Within DFT-PBEsol, LiCoO2 [P63/mmc] is found to have an elastic constant C11 of 348.6 GPa, an elastic constant C12 of 106.1 GPa, an elastic constant C13 of 73.92 GPa, an elastic constant C33 of 269.9 GPa and an elastic constant C44 of -4.42 GPa. Within DFT-PBEsol, uranium tungsten nitride (UWN₄) [P4/mmm] (remark: doubtful: the cell is unstable against strain in DFT) is found to have an elastic constant C11 of 441.6 GPa, an elastic constant C12 of 317.8 GPa, an elastic constant C13 of 159.2 GPa, an elastic constant C33 of 559.0 GPa and an elastic constant C44 of -153.2 GPa. Within PET-OMAD-S (machine-learned potential), rubidium silver mercury telluride (RbAgHgTe₂) [I4̄m2] is found to have an elastic constant C11 of 46.71 GPa, an elastic constant C12 of 10.64 GPa, an elastic constant C13 of 14.49 GPa, an elastic constant C33 of 31.85 GPa and an elastic constant C44 of -0.25 GPa. Within DFT-PBEsol, Zn₃PdGa₂Al₃ intermetallic [P6̄2m] (remark: doubtful: the cell is unstable against strain in DFT) is found to have an elastic constant C11 of 117.2 GPa, an elastic constant C12 of 93.99 GPa, an elastic constant C13 of 81.52 GPa, an elastic constant C33 of 72.24 GPa and an elastic constant C44 of -27.67 GPa. AgYPo2 [R-3m] was studied in PET-MAD-S 1.6 (machine-learned potential), where its elastic constant C11 equals 65.43 GPa, its elastic constant C12 equals 33.80 GPa, its elastic constant C13 equals 32.02 GPa, its elastic constant C33 equals 56.89 GPa and its elastic constant C44 equals -8.77 GPa. Within PET-MAD-S 1.6+D3(BJ) (machine-learned potential), SrSb₂O₄ [R3̄m] (remark: doubtful: the cell is unstable against strain in DFT) is found to have an elastic constant C11 of 97.12 GPa, an elastic constant C12 of 106.7 GPa, an elastic constant C13 of 16.20 GPa, an elastic constant C33 of 54.08 GPa and an elastic constant C44 of -6.76 GPa. AgLi₂LaBi₂ intermetallic [P3̄m1] was studied in PET-OMAD-S (machine-learned potential), where its elastic constant C11 equals 72.50 GPa, its elastic constant C12 equals 29.06 GPa, its elastic constant C13 equals 35.75 GPa, its elastic constant C33 equals 57.50 GPa and its elastic constant C44 equals 9.77 GPa. Within PET-OMat-S+D3(BJ) (machine-learned potential), yttrium gold telluride (YAuTe₂) [P3̄m1] (remark: doubtful: the cell is unstable against strain in DFT) is found to have an elastic constant C11 of 80.30 GPa, an elastic constant C12 of 47.50 GPa, an elastic constant C13 of 51.85 GPa, an elastic constant C33 of 97.00 GPa and an elastic constant C44 of 5.56 GPa. Within DFT-PBEsol, ordered BaI₁.₅Br₀.₅ [P3̄m1] (remark: doubtful: the cell is unstable against strain in DFT) is found to have an elastic constant C11 of 21.28 GPa, an elastic constant C12 of 61.46 GPa, an elastic constant C13 of 12.30 GPa, an elastic constant C33 of 22.92 GPa and an elastic constant C44 of 8.65 GPa. NpB₂Ge [R3̄m] was studied in PET-OMat-S (machine-learned potential), where its elastic constant C11 equals 203.4 GPa, its elastic constant C12 equals 90.78 GPa, its elastic constant C13 equals 39.24 GPa, its elastic constant C33 equals 128.4 GPa and its elastic constant C44 equals -4.83 GPa. MoAl₂ intermetallic [P6₄22] was studied in EAM (force field) (remark: doubtful: the cell is unstable against strain in DFT), where its elastic constant C11 equals 152.7 GPa, its elastic constant C12 equals 100.4 GPa, its elastic constant C13 equals 81.76 GPa, its elastic constant C33 equals 215.9 GPa and its elastic constant C44 equals -57.47 GPa. Rh₃PtAl₄ intermetallic [R3̄m] was studied in PET-OMat-S (machine-learned potential), where its elastic constant C11 equals 274.0 GPa, its elastic constant C12 equals 164.5 GPa, its elastic constant C13 equals 121.1 GPa, its elastic constant C33 equals 315.2 GPa and its elastic constant C44 equals 13.22 GPa. Sc2MoO6 [I-42m] (on the lattice of Lu2MoO6) was studied in PET-OMAD-S (machine-learned potential), where its elastic constant C11 equals 113.1 GPa, its elastic constant C12 equals 82.71 GPa, its elastic constant C13 equals 41.93 GPa, its elastic constant C33 equals 170.9 GPa and its elastic constant C44 equals -20.70 GPa. silver hafnium nitride (AgHf₂N₃) [P3̄m1] was studied in BEEF-vdW (remark: doubtful: the cell is unstable against strain in DFT), where its elastic constant C11 equals 338.9 GPa, its elastic constant C12 equals 135.0 GPa, its elastic constant C13 equals 74.15 GPa, its elastic constant C33 equals 183.6 GPa and its elastic constant C44 equals -34.88 GPa. Co₂Mg₃ intermetallic [P3̄m1] was studied in DFT-PBEsol (remark: doubtful: the cell is unstable against strain in DFT), where its elastic constant C11 equals 37.28 GPa, its elastic constant C12 equals 135.4 GPa, its elastic constant C13 equals 31.98 GPa, its elastic constant C33 equals 95.70 GPa and its elastic constant C44 equals 16.37 GPa. Within rVV10, CClN [I4mm] is found to have an elastic constant C11 of 6.37 GPa, an elastic constant C12 of 8.24 GPa, an elastic constant C13 of 1.46 GPa, an elastic constant C33 of 63.47 GPa and an elastic constant C44 of -1.43 GPa. Within WC, scandium orthoaluminate [R3̄c] (remark: doubtful: the cell is unstable against strain in DFT) is found to have an elastic constant C11 of 161.6 GPa, an elastic constant C12 of 436.1 GPa, an elastic constant C13 of 89.64 GPa, an elastic constant C33 of 316.6 GPa and an elastic constant C44 of 110.2 GPa. Ca₂NiGa₃Al₄ intermetallic [P4̄m2] was studied in DFT-HSE06 (remark: doubtful: the cell is unstable against strain in DFT), where its elastic constant C11 equals 97.15 GPa, its elastic constant C12 equals 49.69 GPa, its elastic constant C13 equals 48.87 GPa, its elastic constant C33 equals 132.1 GPa and its elastic constant C44 equals -15.52 GPa. WOS [P4/nmm] was studied in PET-OMat-S (machine-learned potential), where its elastic constant C11 equals 241.9 GPa, its elastic constant C12 equals 57.97 GPa, its elastic constant C13 equals -3.85 GPa, its elastic constant C33 equals 35.25 GPa and its elastic constant C44 equals -17.61 GPa. Within DFT-PBEsol, RbIF [I4/mmm] (in the unit cell of CsIF) is found to have an elastic constant C11 of 16.97 GPa, an elastic constant C12 of -0.69 GPa, an elastic constant C13 of 8.21 GPa, an elastic constant C33 of 46.52 GPa and an elastic constant C44 of -0.59 GPa. Cs2HAuBr6 [I4/mmm] was studied in PET-OMat-S (machine-learned potential), where its elastic constant C11 equals 12.01 GPa, its elastic constant C12 equals 11.43 GPa, its elastic constant C13 equals 2.92 GPa, its elastic constant C33 equals 13.66 GPa and its elastic constant C44 equals -1.54 GPa. Within DFT-r2SCAN, Co7Au [Fm-3m] (on the lattice of Co7Cu) (remark: doubtful: two programs disagree under PBEsol) is found to have an elastic constant C11 of 300.0 GPa, an elastic constant C12 of 272.2 GPa and a Poisson's ratio (Hill average) of 0.386. osmium cobalt germanide (Os₂Co₃Ge) [P3̄m1] was studied in MACE-MPA-0 (machine-learned potential), where its elastic constant C11 equals 380.7 GPa, its elastic constant C12 equals 217.3 GPa, its elastic constant C13 equals 153.2 GPa, its elastic constant C33 equals 442.9 GPa and its elastic constant C44 equals 14.96 GPa. TaFe₆Zn intermetallic [P4/mmm] was studied in PET-OMat-S (machine-learned potential), where its elastic constant C11 equals 154.8 GPa, its elastic constant C12 equals 197.7 GPa, its elastic constant C13 equals 125.2 GPa, its elastic constant C33 equals 202.1 GPa and its elastic constant C44 equals 66.42 GPa.